formula  space group  system  method  remark  result
Ca5LaN4  C2/m  -  DFT-PBEsol  -  DOS within ~0.2 eV of E_F 0.238 states/eV per atom
CoPdNi₂  No. 119  -  PBEsol+SOC  -  DOS within ~0.2 eV of E_F 1.247 states/eV per atom; largest atomic spin magnetic moment 1.801 μ_B; maximum absolute local orbital moment 0.090 μ_B
Ni₃Au₂In₂(0001) surface  No. 166  t_film = 20.0 Å  r2SCAN+rVV10  -  DOS within ~0.2 eV of E_F 0.519 states/eV per atom
La₅RuTe₄  -  (001) surface slab, thickness ≈ 10 Å, indices referred to the ordered cell, Ir substituted for the outermost Ru  DFT-HSE06  -  DOS within ~0.2 eV of E_F 0.553 states/eV per atom
Ir4PtAl5  P4/mmm  (110) surface, 6.2 Å film  DFT-r2SCAN  -  DOS within ~0.2 eV of E_F 0.544 states/eV per atom
Ta₂Nb  -  (101̄0) surface slab, ~12 Å thick ({211} of the parent cubic lattice), outermost Ta replaced by Zr  DFT-r2SCAN  -  DOS within ~0.2 eV of E_F 1.300 states/eV per atom
TiAl₁₂(001) surface  No. 204  t_film = 11.4 Å  DFT-PBEsol  -  DOS within ~0.2 eV of E_F 0.512 states/eV per atom
VSn₂Se₆  No. 148  two-dimensional crystal, 2-layer  r2SCAN+D3(BJ)  not the ground state; doubtful  DOS within ~0.2 eV of E_F 0.271 states/eV per atom
LiCrSe₂  -  (112̄0) surface slab, ~7 Å thick ({110} of the parent cubic lattice), outermost Li replaced by Cu  DFT-PBEsol  -  DOS within ~0.2 eV of E_F 0.297 states/eV per atom; degree of spin polarisation around E_F 100 %; largest atomic spin magnetic moment 2.993 μ_B
Sr2Ag6In  P-3m1  (11-20) surface, 12.3 Å film  DFT-r2SCAN  -  DOS within ~0.2 eV of E_F 0.424 states/eV per atom
BaMg₅Ga₂(100) surface  No. 71  t_film = 11.2 Å  DFT-HSE06  -  DOS within ~0.2 eV of E_F 0.403 states/eV per atom
MoPt₂SiGe₂(110) surface  No. 26  t_film = 9.9 Å  HISS  -  DOS within ~0.2 eV of E_F 0.274 states/eV per atom
WSnS₃Se(110) surface  No. 44  t_film = 5.1 Å  mBEEF  doubtful  DOS within ~0.2 eV of E_F 0.362 states/eV per atom
Ca₆AgGa₅(010) surface  No. 65  t_film = 23.0 Å  DFT-PBEsol  -  DOS within ~0.2 eV of E_F 0.605 states/eV per atom
Mg₂PdAu₆  No. 12  -  vdW-DF3-opt1  -  DOS within ~0.2 eV of E_F 0.283 states/eV per atom
Rh₆Al₂B(111) surface  No. 225  t_film = 4.5 Å  r2SCAN+SOC  -  DOS within ~0.2 eV of E_F 1.268 states/eV per atom